Calculated properties

Task: estimate the RPBE on r²SCAN geometries result for boron in place of an titanium atom in amorphous Ti₄₇N₃₃O₂₀ (average over sites) (remark: not checked against measurements; a learned potential made the glass; only 2 sites gave a value; sites were chosen for an easy hop of the host's atom).
Answer: barrier to hop into a neighbouring Ti vacancy 0.73 eV